Computed values

a (11-20)-oriented CdZnSeTe surface (R3m) (8.8 Å film) was studied in HSE06@PBE, where its calculated electronic band gap equals 2.2 eV.

The (10-10) face of lithium-intercalated graphite (LiC$_{6}$) (14.9 Å film) was studied in r2SCAN meta-GGA, where its mean density of states in a window of roughly ±0.2 eV centred on E$_{F}$ equals 0.243 states/eV per atom.